First-principles data

According to ωB97X-D3(BJ), gaseous SiF(NH3)⁻ (triplet, in loosely held pieces, anion of: amminefluorosilicon) has a Hirshfeld charge of the silicon atom of -0.62 e, a Hirshfeld charge of the fluorine atom of -0.30 e, a Si Hirshfeld spin population of 1.84 and a F Hirshfeld spin population of 0.12.
According to r2SCAN+rVV10, isolated Au atom on a suspended pristine 1T-HfS2 monolayer (remark: this method missed its lab check; may not be converged) has a −ΔE_ads at the most stable site, relative to the free atom of 1.24 eV, an energy of the transition state for crossing the sheet, with the free atom as zero of 1.27 eV, an energy at the most stable site relative to bulk Au of 2.58 eV and a relative energy of the pass-through transition state (zero: Au atom in its bulk) of 5.09 eV.
At the HSE06 hybrid DFT level, Cd_{Hf} in monoclinic hafnium oxide (space group P21/c, no. 14) (lowest-energy configuration for each charge state) (remark: not checked against measurements) shows a formation energy relative to the unstrained crystal at -1.5% hydrostatic volume strain, charge -2, Fermi energy at the valence band edge of 171 meV, a formation energy relative to the unstrained crystal at +1.5% hydrostatic volume strain, charge -2, Fermi energy at the valence band edge of -153 meV, a strain-induced shift in formation energy under -2% in-plane biaxial strain on (001), q = -2, EF = E_VBM of 447 meV, a strain-induced shift in formation energy under +2% in-plane biaxial strain on (001), q = -2, EF = E_VBM of -381 meV, a ΔEf (q = -2, EF = E_VBM) at -1% strain under uniaxial stress along [100] of 117 meV and a ΔEf (q = -2, EF = E_VBM) at +1% strain under uniaxial stress along [100] of -121 meV.
According to r2SCAN+rVV10, the etch step (*O)3Si(CH3) + H2O(g) → (*O)2Si(CH3)(OH) + *OH (H2O breaking the Si-O back bond) on amorphous SiO2 with a surface Si-CH3 density of 4.1 nm⁻² (initial coordination shell of the reacting Si: 3 O at 1.62, 1.64 and 1.67 Å plus 1 C at 1.85 Å, scissile bond 1.62 Å, supercell area 1.45 nm²) (remark: one patch of a glass that a learned potential made; one site of one small amorphous model) has a zero-point energy term ΔZPE in the reaction barrier from the adsorbed state of -0.04 eV, a ZPE correction to ETS (referenced to the separated reactants) of 0.02 eV and a ZPE correction to E_ads (before reaction) of 0.06 eV.
According to HSE06 on r2SCAN+rVV10 geometries, AlN (wurtzite), Lu content 33.3% of cation sites ((0001) epitaxial film, 0% biaxial strain, alloy modeled by one Al32Lu16N48 SQS, polarization reversal of 48 formula units along the lowest path found without constraints) (remark: not checked against measurements) has a polarization switching barrier of 39.6 meV per formula unit.
At the harmonic transition-state theory on r2SCAN+rVV10//rev-vdW-DF2 level, O transfer from adsorbed cyclo[CH(O)CH2CH2CHCHCH] to the Mo(110) surface to form adsorbed chd (chd: 1,3-cyclohexadiene) (remark: the same calculation in rev-vdW-DF2 missed its lab check on barriers) shows a log10 kf(200 °C) in s⁻¹ of 9.6, a log10 kf(300 °C) in s⁻¹ of 10.3, a log10 kf(400 °C) in s⁻¹ of 10.8 and a log10 kb (s⁻¹ per site, unit coverages) at 300 °C of -3.1.
According to binary-encounter-Bethe (BEB) theory on Hartree-Fock orbitals with an ωB97M-V threshold, gaseous SnMe3(OAc) (name: (acetato)trimethyltin) (remark: not checked against measurements) has a total electron ionization (EI) cross-section maximum of 19.2 Å² and an electron energy E_max at peak ionization cross section of 78 eV.
At the optB88-vdW//rev-vdW-DF2 level, Si2H6(ads) on Si-terminated t-MoSi2(112) with preadsorbed Si (16.9 nm⁻²) (1.24 nm² surface supercell) (remark: the same calculation in rev-vdW-DF2 missed its lab check on clean surfaces; the surface itself rearranges; the layer rearranges into a lower form than its reference; the layer has a lower arrangement that the search missed) shows a ΔE_ads (negative for stable adsorption) of -0.53 eV and an adsorption energy difference from the bare surface (positive if weaker) of -0.06 eV.
According to rev-vdW-DF2, Al(CH3)3I adsorbed on Cu(111) (remark: an adsorbate has partly split) has a minimum adsorbate–surface I–Cu distance of 2.72 Å, a longest Al–C bond in the adsorbed species of 1.98 Å and an adsorbate Al–I bond length of 3.10 Å.
According to rev-vdW-DF2//r2SCAN+rVV10, the reaction Mo(NtBu)2(NMe2)2 → Mo(NtBu)2(NMe2)* + NMe2* (Mo(NtBu)2(NMe2)2 = bis(tert-butylimido)bis(dimethylamido)molybdenum) at a full inhibitor layer of 3-hexyne (bound by hexyne → C6H9* + ½ H2; 2.8 per nm²), less one molecule per cell, on bare TiN(100) (1.78 nm² cell) (remark: not checked against measurements; from a constrained structure, not a true saddle) has a transition-state energy referenced to the reactants at infinite separation of 0.74 eV, an activation barrier from the adsorbed state of 1.64 eV and an ETS(inhibited) − ETS(uninhibited), each at its best site of 2.92 eV.
According to r2SCAN meta-GGA, an O atom (bonded to 1 In and 3 Zn; 3.35 Å from the defect) at an O vacancy holding one H (charge +1; as H on metal; the missing O was bonded to 2 In and 2 Zn; nearest metals Zn at 1.9 Å, In at 2.1 Å, In at 2.9 Å, Zn at 3.1 Å and Ga at 3.1 Å) in amorphous In-Ga-Zn oxide (In:Ga:Zn = 3:1:2) (remark: not checked against measurements; a learned potential made the glass; without the cell's charged background, about 0.2 eV higher per unit of positive charge; with the core hole its sign may differ) has an initial-state oxygen 1s core-electron binding energy minus its mean value in the film without defects of 0.14 eV and an O 1s binding energy shift in the initial-state approximation, relative to the same atom without the defect of 0.00 eV.
According to r2SCAN meta-GGA, palladium on a rhodium site at a coherent twin boundary (CTB) on (111) in rhodium (space group Fm-3m, no. 225) (remark: not checked against measurements) has a segregation energy at the site closest to the fault plane (negative = bound) of -0.020 eV.